DFT results

r²SCAN+D3(BJ) run on LaBr₂ [R3m], +2.4% biaxial strain parallel to (0001), zero out-of-plane strain finished: theoretical band gap = 0.0 eV
DFT-PBEsol run on RbMg₄Sb₃ [P4/mmm] finished: elastic constant C13 = 9.96 GPa, elastic constant C33 = 33.34 GPa, elastic constant C44 = 6.41 GPa, Poisson's ratio (Hill average) = 0.271, longitudinal speed of sound in a polycrystal = 3.256 km/s, transverse speed of sound in a polycrystal = 1.825 km/s
DFT-HSE06 run on Ti₄PtCu [P4/mmm], using the Ti₄PtAg cell parameters finished: theoretical band gap = 0.0 eV
DFT-PBEsol run on K₃Sr₃P₂Sb [P6̄2m] finished: mean electron effective mass = 0.13 electron masses
GFN1-xTB (tight binding) run on zinc-blende SnGe, biaxially strained by -2.25% in the (110) plane finished: volume = 28 Å³ per atom
PET-MAD-S 1.6+D3(BJ) (machine-learned potential) run on HgZnSe2 [P-4m2] finished: elastic constant C44 = 28.12 GPa, Poisson's ratio (Hill average) = 0.340, longitudinal speed of sound in a polycrystal = 3.474 km/s, transverse speed of sound in a polycrystal = 1.712 km/s, elastic Debye temperature = 194.2 K
PBEsol+D3(BJ) run on K₂CdSnS₄ [I4̄2m], under an applied pressure of 3 GPa finished: theoretical band gap = 2.2 eV [experiment: K2CdSnS4 (monoclinic) at ambient pressure: band gap 2.2 eV]
DFT-PBEsol run on HfSi2O6 [Cm] finished: bulk modulus = 191 GPa
DFT-r2SCAN run on Ta₂Sn [I4/mmm] finished: volume = 19 Å³ per atom
r²SCAN+SOC run on SnSi₄Ge₂C₃ [Cm] finished: theoretical band gap = 0.0 eV
DD-RSH-CAM run on Al₃As₂Sb [Imm2] finished: theoretical smallest direct gap = 1.744 eV
DFT-HSE06 run on Sc₃CoAl₃Si₂ [P6̄2m] finished: formation energy = -0.7 eV per atom
DFT-HSE06 run on Mg₂CdZnSe₃S [Amm2] finished: theoretical band gap = 2.8 eV
HSE03+SOC run on Mo₄RhPt₃ [Amm2] finished: density of states within about 0.2 eV of the Fermi level = 0.473 states/eV per atom
DFT-PBEsol run on AlB2-type BaGa₂ (remark: without LO-TO splitting) finished: highest zone-center phonon frequency = 199 cm⁻¹
PET-MAD-S 1.6 (machine-learned potential) run on YRhC₂ [Amm2] finished: formation energy = -0.5 eV per atom
AM05 run on MgScRhSn [F-43m] finished: formation energy = -0.5 eV per atom
PBE0 run on Pb₂Zn₃S₂Se₃ [R3m], using the Hg₂Zn₃S₂Se₃ cell parameters finished: theoretical smallest direct gap = 2.441 eV
SOGGA run on HfZrZn₂ [Fm3̄m] finished: density of states within about 0.2 eV of the Fermi level = 0.247 states/eV per atom, mean Fermi velocity = 4.068 10⁵ m/s, Drude plasma energy (mean over directions) = 2.087 eV, resistivity times mean free path, ρλ (mean over directions) = 50.02 10⁻¹⁶ Ω m²
PET-OMAD-S (machine-learned potential) run on YIn₂AlN₄ [Pm] finished: lowest optical phonon at the zone centre (negative if imaginary) = 83.73 cm⁻¹
DFT (LDA) run on Ti₂Sn [I4/mmm] finished: density of states within about 0.2 eV of the Fermi level = 1.008 states/eV per atom, mean Fermi velocity = 1.961 10⁵ m/s
PBEsol+SOC run on Li3SbTe4 [I-42m] finished: theoretical smallest direct gap = 0.700 eV
MS-B86bl run on Y₂CrN [R3̄m] finished: volume = 21 Å³ per atom
DFT (LDA) run on Be₂HgZn₃O₆ [P3m1] finished: formation energy = -1.8 eV per atom
SevenNet-0 (machine-learned potential) run on YPb2BiO6 [C2/m] (remark: without LO-TO splitting) finished: highest zone-center phonon frequency = 637 cm⁻¹
DFT (LDA) run on In₂Al₂SbAs₃ [Cm] finished: mean electron effective mass = 0.05 electron masses
DFT-r2SCAN run on half-Heusler ZrNiGe [F4̄3m], +3% biaxial strain parallel to (001), zero out-of-plane strain (remark: without LO-TO splitting) finished: highest zone-center phonon frequency = 229 cm⁻¹
DFT-PBEsol run on CaFe2O4-type SrIn₂O₄, biaxially strained by -0.8% in the (001) plane finished: energy relative to the unstrained cell = 1.310 meV/atom, mean in-plane stress, positive in tension = -2.004 GPa
DFT-PBEsol run on AgAlSTe [I2₁2₁2₁] (remark: doubtful) finished: mean electronic relative permittivity = 7.741, long-wavelength refractive index (mean over directions) = 2.782
DFT-PBEsol run on CuCNTe [R3m] finished: formation energy = 0.4 eV per atom
AM05 run on SrMgAsCl [R3m] finished: theoretical smallest direct gap = 1.576 eV
MACE-MPA-0 (machine-learned potential) run on Cs₂Na₂SeIBr [I4mm] finished: shear modulus (Hill average) = 4.12 GPa, Young's modulus (Hill average) = 10.57 GPa, elastic constant C11 = 27.55 GPa, elastic constant C12 = 6.53 GPa, elastic constant C13 = 4.80 GPa, elastic constant C33 = 5.91 GPa